## Sc7Rh2Te2 (scandium rhodium telluride) [Imm2, #44]
r²SCAN+rVV10 results
average volume per atom: 21.8 Å³/atom

## BaPb2(SO4)3 [P1, #1], (110)-oriented surface
r2SCAN results
surface formation energy: 0.40 J/m²

## SrGa4O7 [C2/c]
HSE06 results
theoretical band gap: 4.41 eV

## Gd2AlGe6 [C2/m]
r2SCAN results
rigidity modulus: 45 GPa
Young's modulus (Y): 114 GPa

## CuZr4Se8 (copper zirconium selenide) [F-43m, #216]
r2SCAN results
heat of formation: -1.43 eV atom⁻¹

## MgHgTe2 (magnesium mercury telluride) [I-42d, #122], (110)-oriented surface
r²SCAN+rVV10 results
remark: about 0.3 eV more on a face of like energy
semilocal ionisation potential IP = E_vac − E_V: 5.57 eV
semi-local DFT electron affinity (EA): 4.18 eV

## GeAs2Te4 [R-3m], (0001) surface
r²SCAN+rVV10 results
surface formation energy: 0.17 J/m²

## V3CAs [Cmcm, #63], (130)-oriented surface
PBEsol results
surface formation energy: 1.56 J/m²

## La3VO6 (lanthanum vanadium oxide) [Cmc2_1, #36]
r²SCAN+U+rVV10 results
remark: the magnetic order is undecided
magnetization M: 0.20 μB per atom

## MnGa7Mo8O32 (manganese gallium molybdenum oxide) [Fmm2, #42]
r²SCAN+U results
heat of formation: -2.02 eV atom⁻¹

## Rb8Li8Mg7MoO16 [P1, #1]
r2SCAN results
magnetization M: 0.00 μB per atom

## Cs2LiNbO4 (cesium lithium niobium oxide) [Cmc2_1, #36], hydrogen interstitial
derived from HSE06, and from the study of a defect (r²SCAN, against HSE06's band edges) results
formation energy of H⁺ with the Fermi level at the H donor level: 1.85 eV